DFT results

With DFT (PBEsol), we obtain for the band of the antisymmetric Hf-O stretch of O bonded to Hf and three La (mixed with the antisymmetric La-O stretch of O bonded to Hf and three La; one mode per cell) at the reacting site after the step O-H* + O-HfCl3* → (O)2HfCl2* + HCl (earlier: HfCl4 binds at O-H and loses Cl as HCl) on hydroxylated hexagonal La2O3(0001), with 10.0 OH per nm² (1.2 nm² cell) (remark: such values missed their lab check in r2SCAN+rVV10; one of several forms of this termination; the product may have lower forms; less sure, as it couples to atoms that were held) a harmonic wavenumber of 515 cm-1.

With DFT (r2SCAN), we obtain for the complex formed by a Si-on-Ga substitution and a Mg-on-Ga substitution in Ga1 P1 (charge 0, Cs symmetry, atom: the defect's Si, with 4 P as neighbours) a largest wavenumber from the one-atom partial Hessian (rest of the lattice frozen) of 387 cm-1, a single-atom vibrational frequency along the axis of intermediate stiffness with all other atoms frozen of 370 cm-1 and an Einstein wavenumber along the softest principal axis (all other atoms fixed) of 362 cm-1.

Calculations on perovskite BaZrO3 with 1 La for Ba and 1 N for O in 8 formula units (lowest arrangement found, stress-free, space group P1, pseudocubic axes a ≤ b ≤ c, single domain at 0 K and fixed strain) with DFT (LDA) (remark: not checked against measurements; functionals disagree on whether it's polar; the cell is polar, so this may be a frozen ferroelectric's response) yield a large-signal permittivity along b over ±1 MV/cm of 60.8, a field-induced polarization at 1 MV/cm along the b axis, for the stiffer field polarity of 4.46 μC cm⁻², a dielectric energy density at 1 MV/cm applied in the less easily polarised sense of the b axis of 2.09 J/cm³, a b-axis polarization induced by a 1 MV/cm field of the softer polarity of 6.14 μC cm⁻² and an energy stored per unit volume in a 1 MV/cm field along the softer of the ±b directions of 2.45 J/cm³.

With DFT (r2SCAN), we obtain for Mn diffusing by the vacancy mechanism in Mo3 Si1 (Pm-3n) (on Mo's site, paired with a vacancy of Mo) a QTAIM charge of Mn in the ground-state configuration of 0.55 e, a magnetic moment of Mn in the lowest-energy state of 3.38 μ_B, a defect relaxation volume in the ground state of -6.7 Å^3, a shortest Mn–Si interatomic distance in the most stable configuration of 2.59 Å and a shortest Mn–Mo interatomic distance in the most stable configuration of 2.64 Å.

Calculations on the complex formed by a Ga vacancy defect and a Sn-on-Ga substitution in Ga1 In1 O4 Zn1 (P2/m) (with its cations ordered, net spin 2 μB at charge 0 and 1 μB at charge -1) with hybrid DFT (HSE06) (remark: one charge is never the lowest (negative U); the spin is unsure; such values missed their lab check) yield a reorganisation energy λ for q = 0, starting at the q = -1 equilibrium geometry of 0.82 eV, a mean number of phonons emitted (Huang–Rhys factor) on relaxing in charge state 0 from the charge -1 geometry of 27, a 1D effective phonon energy ħΩ, charge 0, 0/-1 CCD of 23 meV, a reorganisation energy λ for q = -1, starting at the q = 0 equilibrium geometry of 1.11 eV, a mean number of phonons emitted (Huang–Rhys factor) on relaxing in charge state -1 from the charge 0 geometry of 33 and a 1D effective phonon energy ħΩ, charge -1, 0/-1 CCD of 29 meV.

With DFT (r2SCAN), we obtain for one impact of a neutral 25 eV H atom on amorphous SiO<sub>2</sub> slab bearing 1.4 free OH groups per square nanometer (incident along the normal, on a line that passes 0.34 Å from O 0.6 Å below the top and 1.46 Å from Si 1.2 Å below the top, slab at 0 K, at the moment of the greatest force on the projectile) (remark: not checked against measurements; one trajectory, not a mean; a learned potential made the glass) a potential energy change ΔE<sub>pot</sub> from the resting slab and far-off projectile of 15.07 eV.

Calculations on a surface Ta atom (bonded to 10 Ta, and to N of the adsorbate; 0.4 Å above the adsorbate-free surface's top heavy atom) beside intact adsorbed SiMe3(NHSiMe3) on adsorbate-free Ta (110) facet (coverage 0.81 per nm²) with r2SCAN+rVV10 yield a lower end of the Ta–Ta bond-length range of 2.86 Å, a max. Ta-Ta bond distance of 3.52 Å and a Ta–N bond length to the adsorbate of 2.39 Å.

Calculations on a Rh-on-Si substitution in beta-Si<sub>3</sub>N<sub>4</sub> (charge +1, no free-carrier scattering, 1e20 defects/cm³) with r2SCAN + T-matrix and Boltzmann transport (remark: this method missed its lab check on dopants that give free carriers; this method makes the pure crystal's conductivity far too high) yield an average phonon-defect relaxation rate 1/τ at 2 THz, mass mismatch only of 1.1 ns⁻¹, an average phonon-defect relaxation rate 1/τ at 3 THz, mass mismatch only of 10 ns⁻¹, an average phonon-defect relaxation rate 1/τ at 4 THz, mass mismatch only of 38 ns⁻¹, an average phonon-defect relaxation rate 1/τ at 6 THz, mass mismatch only of 180 ns⁻¹, an average phonon-defect relaxation rate 1/τ at 8 THz, mass mismatch only of 91 ns⁻¹ and an average phonon-defect relaxation rate 1/τ at 12 THz, mass mismatch only of 63 ns⁻¹.